Computed values

[r2SCAN+rVV10] pristine rutile SnO2(110) after substitution of 2 Cl for each of 2.3 O/nm², surface unit cell of 1.29 nm² (remark: from a provisional projection; sensitive to the slab's thickness): initial-state average ICOHP of the back bonds to O left unbroken, for surface Sn that gains 1 added Cl neighbors = -4.54 eV, final-state average ICOHP of the unbroken back bonds to O of surface Sn atoms having 1 added Cl neighbours = -4.60 eV
[r2SCAN+rVV10] initially clean (10-10) facet of wurtzite-phase ZnO with HCl adsorbed to an areal density of 4.5 × 10¹⁴ cm⁻², surface unit cell of 1.34 nm² (remark: from a provisional projection): initial-state average ICOHP of the back bonds to O left unbroken, for surface Zn that gains 1 added Cl neighbors = -2.41 eV, final-state average ICOHP of the unbroken back bonds to O of surface Zn atoms having 1 added Cl neighbours = -1.88 eV
[r2SCAN+rVV10] initially clean m-ZrO2(-111) with an adsorbed HBr density of 10.5 × 10¹⁴ cm⁻², surface unit cell of 1.33 nm² (remark: a rebuilt layer, which a real surface needn't reach; from a provisional projection): average ICOHP per intact Zr–O backbond prior to modification, for raised surface Zr coordinated to 2 added Br = -5.06 eV, bond-averaged ICOHP after modification between a lifted surface Zr bound to 2 added Br and the O neighbours to which it is still back-bonded = -4.09 eV
[r2SCAN+rVV10] hydroxylated α-Al2O3(0001) with 15.3 bridge-bonded OH per nm², after HF adsorption of 2.9 per nm², surface unit cell of 1.37 nm² (remark: a rebuilt layer, which a real surface needn't reach; from a provisional projection): initial-state average ICOHP of the back bonds to O left unbroken, for surface Al that gains 1 added F neighbors = -4.78 eV, final-state average ICOHP of the unbroken back bonds to O of surface Al atoms having 1 added F neighbours = -4.91 eV
[r2SCAN+rVV10] initially bare amorphous InGaZnO4, after replacing 0.9 O per nm² by 2 Br each, 1.16 nm² cell (remark: from a provisional projection; one patch of a glass that a learned potential made): initial-state average ICOHP of the back bonds to O left unbroken, for surface Zn that gains 1 added Br neighbors = -1.87 eV, final-state average ICOHP of the unbroken back bonds to O of surface Zn atoms having 1 added Br neighbours = -1.83 eV
[r2SCAN+rVV10] initially unmodified, bare monoclinic HfO2(-111) in which 6.9 O per square nanometre have each given way to 2 F, surface unit cell of 1.31 nm² (remark: from a provisional projection): initial-state average ICOHP of the back bonds to O left unbroken, for surface Hf that gains 2 added F neighbors = -4.50 eV, final-state average ICOHP of the unbroken back bonds to O of surface Hf atoms having 2 added F neighbours = -4.54 eV
[r2SCAN+rVV10] initially bare α-quartz SiO2(0001), closed by siloxane bridges, after adsorbing 1.4 HBr per nm², 1.44 nm² cell (remark: a rebuilt layer, which a real surface needn't reach; from a provisional projection): initial-state average ICOHP of the back bonds to O left unbroken, for surface Si that gains 1 added Br neighbors = -9.12 eV, final-state average ICOHP of the unbroken back bonds to O of surface Si atoms having 1 added Br neighbours = -8.75 eV
[r2SCAN+rVV10] OH-covered anatase TiO2(001) with 4.7 nm⁻² on-top OH, after one-for-one Br-for-OH exchange of 1.6 OH nm⁻², surface unit cell of 1.28 nm² (remark: a rebuilt layer, which a real surface needn't reach; from a provisional projection): initial-state average ICOHP of the back bonds to O left unbroken, for surface Ti that gains 1 added Br neighbors = -4.43 eV, final-state average ICOHP of the unbroken back bonds to O of surface Ti atoms having 1 added Br neighbours = -4.55 eV
[r2SCAN+rVV10] MgO(100) (initially clean) + 11.4 HBr(ads) per nm², surface unit cell of 1.41 nm² (remark: a rebuilt layer, which a real surface needn't reach; from a provisional projection): initial-state average ICOHP of the back bonds to O left unbroken, for surface Mg that gains 1 added Br neighbors = -1.38 eV, final-state average ICOHP of the unbroken back bonds to O of surface Mg atoms having 1 added Br neighbours = -1.34 eV
[r2SCAN+rVV10] rearranged bare (010)-oriented beta-Ga2O3 surface that has adsorbed 7.3 × 10¹⁴ HF molecules/cm², surface unit cell of 1.37 nm² (remark: a rebuilt layer, which a real surface needn't reach; from a provisional projection): initial-state average ICOHP of the back bonds to O left unbroken, for surface Ga that gains 1 added F neighbors = -4.85 eV, final-state average ICOHP of the unbroken back bonds to O of surface Ga atoms having 1 added F neighbours = -5.41 eV
[r2SCAN+rVV10] initially bare bixbyite In2O3(111), after replacing 1.7 O per nm² by S, 1.78 nm² cell (remark: from a provisional projection): initial-state average ICOHP of the back bonds to O left unbroken, for surface In that gains 1 added S neighbors = -3.54 eV, final-state average ICOHP of the unbroken back bonds to O of surface In atoms having 1 added S neighbours = -3.56 eV
[r2SCAN+rVV10] TiN(111), with a full layer of O in the places of the next N, after adsorbing 9.7 F per nm², 0.93 nm² cell (remark: a rebuilt layer, which a real surface needn't reach; from a provisional projection): average ICOHP per intact Ti–O backbond prior to modification, for raised surface Ti coordinated to 3 added F = -4.21 eV, bond-averaged ICOHP after modification between a lifted surface Ti bound to 3 added F and the O neighbours to which it is still back-bonded = -4.17 eV